{"formula": "TlCu2TaS4", "sg": "Ama2", "xc": "r²SCAN", "main component Vzz of the EFG tensor at Tl [×10²¹ V/m²]": -4.41, "EFG asymmetry (Tl)": 0.10, "main component Vzz of the EFG tensor at Ta [×10²¹ V/m²]": -10.7, "EFG asymmetry (Ta)": 0.20, "magnitude of the Ta quadrupole coupling constant [MHz]": 822, "highest Ta NQR frequency [MHz]": 175}
{"formula": "VW2Cr", "sg": "P4/mmm", "xc": "r²SCAN", "reflectivity (450 nm) [%]": 58, "reflectivity (550 nm) [%]": 58, "reflectivity (633 nm) [%]": 57, "reflectivity (650 nm) [%]": 57}
{"formula": "K2CaAtO6", "sg": "Fm-3m", "xc": "r²SCAN", "atomic volume [Å³/atom]": 15.6}
{"formula": "LiNpBr6", "sg": "R-3", "xc": "r2SCAN+rVV10", "magnitude of ms(Np) with SOC [μB]": 2.19}
{"formula": "Rb3AuBr6", "sg": "Immm", "xc": "HSE06", "calculated minimum vertical gap between the valence and conduction bands [eV]": 1.64, "calculated band gap with SOC [eV]": 1.53, "calculated SOC-corrected minimum direct gap [eV]": 1.60}
{"formula": "C6H8N2O2S", "sg": "P-1", "xc": "r2SCAN+rVV10", "effective electron mass at 22° to the [1−11] direction [m_0]": 2.1, "effective electron mass at 18° to the [011] direction [m_0]": 3.3, "effective mass of conduction electrons along a direction inclined 15° to the reciprocal lattice vector a* [m_0]": 7.4}
{"formula": "Sr2Pd4Ge3As", "sg": "P-4m2", "xc": "r²SCAN", "ρλ along the worst axis [×10⁻¹⁶ Ω m²]": 48.6}
{"formula": "TiOSCl6", "sg": "P-1", "xc": "r2SCAN+U+rVV10", "atomic volume [Å³/atom]": 24.2}
{"formula": "Tl2Mg(SO4)2·6H2O", "sg": "P21/c", "xc": "r²SCAN", "single-crystal elastic constant C44 [GPa]": 8.7, "single-crystal elastic constant C55 [GPa]": 12.5, "single-crystal elastic constant C66 [GPa]": 5.3, "single-crystal elastic constant C15 [GPa]": -5.6, "single-crystal elastic constant C25 [GPa]": 0.7, "single-crystal elastic constant C35 [GPa]": -1.8}
{"formula": "ordered Sc2Sn0.5Ge0.5C", "sg": "P-6m2", "xc": "r²SCAN", "calculated band gap Eg [eV]": 0.00}
{"formula": "Rb2MgVF6", "sg": "Fm-3m", "xc": "r2SCAN+U", "μ_0M_s [T]": 0.25}
{"formula": "RbPbBi", "sg": "Imm2", "xc": "HSE06", "calculated band gap with SOC [eV]": 0.00}
{"formula": "Sr2Ni4Ga3", "sg": "Cmce", "xc": "r²SCAN", "average Bader volume per Sr atom [Å3]": 17.1, "average Bader volume per Ni atom [Å3]": 16.4, "average Bader volume per Ga atom [Å3]": 17.4}
{"formula": "Ra3In2O5F2", "sg": "I4/mmm", "xc": "r²SCAN", "average electron effective mass [m_0]": 0.30}
{"formula": "Dy5Ge3C", "sg": "P63/mcm", "xc": "r²SCAN", "average Bader volume per Dy atom [Å3]": 17.5, "average Bader volume per Ge atom [Å3]": 32.0, "average Bader volume per C atom [Å3]": 17.0}
{"formula": "CaWF5", "sg": "P21/c", "xc": "r2SCAN+U", "atomic volume [Å³/atom]": 15.5}